DFT results

crystal & symmetry & theory & nearest neighbours (Al–F) [Å] & nearest neighbours (In–F) [Å] \\
\hline
InAlF$_4$ & C2/c & r2SCAN & 1.77 & 2.50 \\